- Zn-Si co-doped wurtzite AlN with 16.7% Zn and 16.7% Si on the cation sites, (0001) film, equibiaxial strain +3%, one SQS realization (Al32Zn8Si8N48), single polarization domain: DFT (LDA) (remark: not checked against measurements) elastic constant C11 325 GPa, elastic constant C12 98 GPa, elastic constant C13 106 GPa, elastic constant C33 300 GPa, elastic constant C44 113 GPa
- polar orthorhombic (Pca21) Hf0.5Zr0.5O2 with Gd on 6.25% of the cation sites, Sc on 6.25% of the cation sites and compensating vacancies on 3.12% of the O sites, stress-free, one quasi-random Hf14Zr14Gd2Sc2O62 cell, single domain, axis 1 the long one and 3 along the polarization as counted from fluorite: DFT (LDA) (remark: not checked against measurements; the polar phase is strongly distorted) elastic constant C11 319 GPa, elastic constant C22 429 GPa, elastic constant C33 415 GPa, elastic constant C23 142 GPa, elastic constant C13 101 GPa, elastic constant C12 131 GPa
- wurtzite-type AlN with lanthanum on 16.7% of the cation sites, segregated to every second (0001) plane, no applied stress or strain, Al40La8N48 cell, mono-domain: DFT-r2SCAN (remark: not checked against measurements) elastic constant C11 280 GPa, elastic constant C12 118 GPa, elastic constant C13 99 GPa, elastic constant C33 317 GPa, elastic constant C44 65 GPa
- La–Gd co-doped polar o-phase ZrO2 (Pca2_1) with La on 3.12% and Gd on 3.12% of cation sites, compensated by vacancies on 1.56% of O sites, fully relaxed (zero stress), one Zr30LaGdO63 SQS realization, single ferroelectric domain, Voigt axes 1 ∥ long lattice vector and 3 ∥ P counted from fluorite: DFT-HSE06 (remark: not checked against measurements) elastic constant C11 331 GPa, elastic constant C22 372 GPa, elastic constant C33 373 GPa, elastic constant C23 121 GPa, elastic constant C13 98 GPa, elastic constant C12 127 GPa